Compound & System & Method & Remark & Result \\
\hline
GaN & $\mathrm{As_{N}}$–$\mathrm{Li_{Ga}}$ pair, charge +1, spin 1/2, about C1 symmetry, nucleus: Ga with 3 N at 1.91 to 1.94 Å and 1 As at 2.46 Å, 2.46 Å from the atom with the most spin & PBEsol on HSE06 geometries & a lower, rearranged state exists & quadrupole coupling eQVzz/h of ⁶⁹Ga 27.3 MHz; net spin on the atom (in its Voronoi cell) 0.046 electrons \\
monoclinic Ga$_{2}$O$_{3}$ & $\mathrm{Mo_{Ga}}$, charge +2, spin 1/2, on the Ga site with 6 O at a mean 2.00 Å, about Cs symmetry, nucleus: Ga with 4 O at 1.81 to 1.89 Å, 3.37 Å from the atom with the most spin, mean of 2 alike & DFT-HSE06 & - & quadrupole coupling eQVzz/h of ⁶⁹Ga 26.7 MHz; field-gradient asymmetry η 0.12; net spin on the atom (in its Voronoi cell) 0.007 electrons; net s spin on the atom (in its PAW sphere) 0.004 electrons; net p spin on the atom (in its PAW sphere) 0.005 electrons; net d spin on the atom (in its PAW sphere) 0.001 electrons \\